Calculations on a neutral vacant Al site in Al$_{3}$Rh in #221 (aluminum-rich, 32 atoms/cell) with DFT-PBEsol yield a defect formation enthalpy ΔH$_{f}$ of 0.34 eV.

With DFT-PBE, we obtain for a neutral Ru vacancy in RuNiAl3 in I4mm (25-atom cell, from the pure elements) (remark: doubtful: it includes the strain energy of another functional's geometry) a defect formation enthalpy ΔH$_{f}$ of 1.93 eV.

With DFT (LDA), we obtain for a neutral N vacancy in ScCu2N2I in P-6m2 (24-atom cell, from the pure elements) (remark: doubtful: it includes the strain energy of another functional's geometry) a defect formation enthalpy ΔH$_{f}$ of -0.53 eV.

With DFT (LDA), we obtain for a neutral vacant Sb site (site 3 of 3) in BiSb$_{3}$Se$_{3}$Te$_{3}$ in #8 (supercell size: 30 atoms, reference: pure elements) (remark: doubtful: it includes the strain energy of another functional's geometry) a defect formation enthalpy ΔH$_{f}$ of 2.66 eV.